monoclinic GeSi13 in Cm / DFT-r2SCAN / shortest Si–neighbor distance in the first coordination shell: 2.350 angstrom / distance from Si to its farthest first-shell neighbor: 2.397 angstrom
coesite (SiO2) in C2/c / DFT-r2SCAN / shortest Si–neighbor distance in the first coordination shell: 1.599 angstrom / distance from Si to its farthest first-shell neighbor: 1.625 angstrom
monoclinic MgSiO3 in P21/c / DFT-r2SCAN / shortest Si–neighbor distance in the first coordination shell: 1.584 angstrom / distance from Si to its farthest first-shell neighbor: 1.681 angstrom
α-SrSiO3 in C2/c / DFT-r2SCAN / shortest Si–neighbor distance in the first coordination shell: 1.593 angstrom / distance from Si to its farthest first-shell neighbor: 1.673 angstrom
monoclinic HfTiSiGe in P21/m / DFT-r2SCAN / shortest Si–neighbor distance in the first coordination shell: 2.400 angstrom / distance from Si to its farthest first-shell neighbor: 2.818 angstrom
monoclinic Mg8Pd2Ag4SnSi in C2/m / DFT-r2SCAN / shortest Si–neighbor distance in the first coordination shell: 2.801 angstrom / distance from Si to its farthest first-shell neighbor: 2.917 angstrom
monoclinic ordered NiSi0.25Ge0.75 in Pm / DFT-r2SCAN / shortest Si–neighbor distance in the first coordination shell: 2.259 angstrom / distance from Si to its farthest first-shell neighbor: 2.425 angstrom
thortveitite-type In2Si2O7 / DFT-HSE06 / shortest Si–neighbor distance in the first coordination shell: 1.610 angstrom / distance from Si to its farthest first-shell neighbor: 1.634 angstrom
monoclinic ordered Y2Si2.5Ge0.5 in C2/m / DFT-r2SCAN / shortest Si–neighbor distance in the first coordination shell: 2.403 angstrom / distance from Si to its farthest first-shell neighbor: 3.015 angstrom
monoclinic ordered Ge0.875Si0.125 in Cm / DFT-r2SCAN / shortest Si–neighbor distance in the first coordination shell: 2.402 angstrom / distance from Si to its farthest first-shell neighbor: 2.419 angstrom
monoclinic PdSiSe3 in C2/m / r2SCAN+rVV10 / shortest Si–neighbor distance in the first coordination shell: 2.283 angstrom / distance from Si to its farthest first-shell neighbor: 2.305 angstrom